| Formula | Space group | Functional | Result |
|---|---|---|---|
| RuNbBaAs2 | I-4m2 | r2SCAN meta-GGA | occupation n_4s per As atom 1.6; As 4s-band center vs. E_F (occupied states) -11.57 eV; occupation n_4p per As atom 3.9; As 4p-band center vs. E_F (occupied states) -3.72 eV |
| CsAgPdF6 | P312 | r2SCAN meta-GGA | occupation n_5p per Cs atom 6.0; band center ε_5p − E_VBM of occupied Cs states -6.04 eV; occupation n_4d per Ag atom 9.9; band center ε_4d − E_VBM of occupied Ag states -0.59 eV; occupation n_4d per Pd atom 7.6; band center ε_4d − E_VBM of occupied Pd states -4.19 eV |
| ScNi2As2 | P4/nmm | r2SCAN meta-GGA | occupation n_4p per As atom 3.8; As 4p-band center vs. E_F (occupied states) -4.80 eV |
| Bi2S3O12 | R-3 | r2SCAN meta-GGA | occupation n_6s per Bi atom 1.9; band center ε_6s − E_VBM of occupied Bi states -7.85 eV; occupation n_6p per Bi atom 1.1; band center ε_6p − E_VBM of occupied Bi states -5.49 eV; occupation n_3p per S atom 1.2; band center ε_3p − E_VBM of occupied S states -6.10 eV |
| WYN3 | C2/c | r2SCAN meta-GGA | occupation n_4d per Y atom 1.3; band center ε_4d − E_VBM of occupied Y states -2.38 eV; occupation n_5d per W atom 3.5; band center ε_5d − E_VBM of occupied W states -3.61 eV; occupation n_2p per N atom 4.1; band center ε_2p − E_VBM of occupied N states -2.29 eV |
| NiGdGe2 | Cmcm | r2SCAN meta-GGA | occupation n_5d per Gd atom 2.2; Gd 5d-band center vs. E_F (occupied states) -2.89 eV; occupation n_4f per Gd atom 7.1; Gd 4f-band center vs. E_F (occupied states) -5.49 eV; occupation n_3d per Ni atom 8.9; Ni 3d-band center vs. E_F (occupied states) -2.39 eV |
| Sc5SiS4 | I4/m | r2SCAN meta-GGA | occupation n_3d per Sc atom 1.9; Sc 3d-band center vs. E_F (occupied states) -3.47 eV; occupation n_3p per Si atom 3.4; Si 3p-band center vs. E_F (occupied states) -2.39 eV; occupation n_3p per S atom 4.8; S 3p-band center vs. E_F (occupied states) -5.39 eV |
| KEu(SO4)2 | P-1 | r2SCAN meta-GGA | occupation n_3p per S atom 1.2; band center ε_3p − E_VBM of occupied S states -6.13 eV; occupation n_2p per O atom 4.8; band center ε_2p − E_VBM of occupied O states -2.79 eV |
| LaAgZnF6 | P42nm | r2SCAN meta-GGA | occupation n_4d per Ag atom 9.9; band center ε_4d − E_VBM of occupied Ag states -0.80 eV; occupation n_5d per La atom 0.9; band center ε_5d − E_VBM of occupied La states -4.33 eV; occupation n_4f per La atom 0.2; band center ε_4f − E_VBM of occupied La states -3.51 eV |
| AgK5O2Cl2 | Cmmm | r²SCAN+rVV10 | occupation n_3p per Cl atom 5.7; band center ε_3p − E_VBM of occupied Cl states -3.63 eV |
| Al4ZnZr5 | P4/mmm | r2SCAN meta-GGA | occupation n_4d per Zr atom 3.3; Zr 4d-band center vs. E_F (occupied states) -1.75 eV; occupation n_3d per Zn atom 9.9; Zn 3d-band center vs. E_F (occupied states) -7.24 eV; occupation n_3p per Al atom 2.2; Al 3p-band center vs. E_F (occupied states) -2.68 eV |
| In2CrZr6 | P-62m | r2SCAN meta-GGA | occupation n_4d per Zr atom 3.0; Zr 4d-band center vs. E_F (occupied states) -1.31 eV; occupation n_3d per Cr atom 5.0; Cr 3d-band center vs. E_F (occupied states) -1.98 eV; occupation n_5s per In atom 1.2; In 5s-band center vs. E_F (occupied states) -5.78 eV |
| SnPdAg2 | F-43m | r2SCAN meta-GGA | occupation n_4d per Ag atom 9.8; Ag 4d-band center vs. E_F (occupied states) -5.14 eV; occupation n_4d per Pd atom 9.5; Pd 4d-band center vs. E_F (occupied states) -2.90 eV; occupation n_5s per Sn atom 1.5; Sn 5s-band center vs. E_F (occupied states) -7.93 eV |
| U2K5O4F9 | C2/c | r2SCAN meta-GGA | occupation n_2p per O atom 4.5; band center ε_2p − E_VBM of occupied O states -1.70 eV; occupation n_2p per F atom 5.6; band center ε_2p − E_VBM of occupied F states -1.96 eV |
| ScMgNiIr | F-43m | r2SCAN meta-GGA | occupation n_3d per Sc atom 2.0; Sc 3d-band center vs. E_F (occupied states) -2.54 eV; occupation n_3d per Ni atom 8.9; Ni 3d-band center vs. E_F (occupied states) -1.86 eV; occupation n_5d per Ir atom 8.4; Ir 5d-band center vs. E_F (occupied states) -2.64 eV |
| Fe2CeSi2 | I4/mmm | r2SCAN meta-GGA | occupation n_3p per Si atom 3.0; Si 3p-band center vs. E_F (occupied states) -3.08 eV |
| Zn4Ca3 | Cmcm | r2SCAN meta-GGA | occupation n_3d per Zn atom 10; Zn 3d-band center vs. E_F (occupied states) -7.32 eV |
| Sn3La8Sb3 | C2 | r²SCAN+rVV10 | occupation n_5d per La atom 2.1; La 5d-band center vs. E_F (occupied states) -2.02 eV; occupation n_4f per La atom 0.1; La 4f-band center vs. E_F (occupied states) -1.53 eV; occupation n_5s per Sn atom 1.3; Sn 5s-band center vs. E_F (occupied states) -7.02 eV |
| YIrAl | Pbcm | r2SCAN meta-GGA | occupation n_4d per Y atom 2.0; Y 4d-band center vs. E_F (occupied states) -2.36 eV; occupation n_5d per Ir atom 8.2; Ir 5d-band center vs. E_F (occupied states) -2.70 eV; occupation n_3p per Al atom 2.2; Al 3p-band center vs. E_F (occupied states) -3.33 eV |
| Pu3CeK4S8 | R-3m | r²SCAN+rVV10 | occupation n_5f per Pu atom 5.3; band center ε_5f − E_VBM of occupied Pu states -1.08 eV; occupation n_3p per S atom 4.8; band center ε_3p − E_VBM of occupied S states -3.21 eV |
| PuTlCl6 | R-3 | r²SCAN+U | occupation n_3p per Cl atom 5.2; band center ε_3p − E_VBM of occupied Cl states -1.58 eV |
| AgRa2O3 | Immm | r2SCAN meta-GGA | occupation n_4d per Ag atom 9.5; Ag 4d-band center vs. E_F (occupied states) -4.69 eV; occupation n_2p per O atom 5.3; O 2p-band center vs. E_F (occupied states) -2.57 eV |
| Sc8PdAg2 | C2/m | r2SCAN meta-GGA | occupation n_3d per Sc atom 1.9; Sc 3d-band center vs. E_F (occupied states) -1.25 eV; occupation n_4d per Pd atom 9.2; Pd 4d-band center vs. E_F (occupied states) -3.90 eV; occupation n_4d per Ag atom 9.7; Ag 4d-band center vs. E_F (occupied states) -5.52 eV |
| ZnCo5 | P-62m | r2SCAN meta-GGA | occupation n_3d per Co atom 7.8; Co 3d-band center vs. E_F (occupied states) -2.72 eV; occupation n_3d per Zn atom 9.9; Zn 3d-band center vs. E_F (occupied states) -7.75 eV |